r²SCAN gives Fe(Ru) (site 2 of 2) in Mg3RuO6 (space group R-3, no. 148) (sublattice concentration 1/4) an a-axis lattice constant of 8.522 Å, a lattice constant c of 10.06 Å, a doped-site bond distance d_avg, averaged over the 6 nearest neighbours of 1.859 Å and a ΔV/V (per-atom volumes) of -1.239 %.
GGA-PBEsol gives C(O) (3-fold site) in M'-type GdTaO4 (doped with 6.25% carbon) an a-axis lattice constant of 5.156 Å, a b-axis lattice constant of 5.473 Å, a lattice constant c of 5.322 Å, an average nearest-neighbor distance at the doped site of 2.124 Å and a ΔV/V (per-atom volumes) of 0.175 %.